Simulation summary

compound, space group, system, theory, remark, result
ScNi4As2, P42/mnm, "Zr substituting for Sc, 1 in 4", PET-MAD-S 1.6 (machine-learned potential), -, substitution energy 0.25 eV
MgTiCuIn, P4mm, "(110) surface, 4.3 Å thick layer", PET-OMat-S (machine-learned potential), -, surface energy 1.02 J/m2
BaSrNiO4, Cmcm, -, PET-OMat-S (machine-learned potential), -, bulk modulus 88 GPa
TaNbMoAl9, Fmm2, "Pb substituting for Al (next to 8 Al, 2 Mo and 2 Nb), 1 in 27", HSE06, -, density of states within about 0.4 eV of the Fermi level 0.232 states/eV per atom
Y5Si3, P63/mcm, "Na substituting for Y (15-fold site), 1 in 20", r2SCAN, -, lattice constant a 8.430 Å; lattice constant c 6.457 Å; mean distance from the doped site to its 15 nearest neighbours 3.528 Å; change in volume per atom 0.259 %
tungsten mononitride (WN), Pm-3m, "(110) surface, 9.6 Å thick layer", PET-OMat-S (machine-learned potential), -, surface energy 2.94 J/m2
Cs4RhO4, C2/m, -, HISS, -, computed band gap 2.99 eV
Ba2Ir3AgSn4, C222, "Pb-on-Sn substitution (Pb_Sn) (site 1 of 3), on 1 of 12 sublattice sites", HSE06, -, density of states within about 0.4 eV of the Fermi level 0.559 states/eV per atom
InGa3N2As2, Pm, "neutral As antisite on the N site (As_N) (next to 3 Ga and 1 In), 32-atom supercell, referenced to the pure elements", PET-OMat-S (machine-learned potential), -, defect formation energy -0.95 eV
Nb2MoSe6, P-1, -, rVV10, -, density of states within about 0.4 eV of the Fermi level 0.396 states/eV per atom
Na2TlPS4, I-42m, "(100) surface, 7.0 Å film", LDA, doubtful: it includes the strain energy of another functional's geometry, surface energy 0.37 J/m2
Pb4CdTe5, -, "(100)-oriented film, ≈8-Å-thick layer, film plane {322} in the underlying cubic frame, outermost Te exchanged for Se", HSE06, -, computed smallest direct gap 1.014 eV